Within PBEsol, a (110)-cut slab of MoNi (~11 Å slab cut parallel to {100} of the cubic parent structure, with Co occupying the outermost Ni sites) is found to have a work function of 4.5 eV.
the rock-salt LuSe(110) surface (film thickness 8.0 Å) was studied in PBE, where its density of states within about 0.2 eV of the Fermi level equals 0.562 states/eV per atom.
the CuPt-type GaAs0.5Sb0.5(11-20) surface (film thickness 4.2 Å) was studied in PBE, where its ionization energy equals 5.0 eV.
the MoB4(110) surface (Immm, orthorhombic) (film thickness 10.1 Å) was studied in LDA, where its density of states within about 0.2 eV of the Fermi level equals 0.244 states/eV per atom.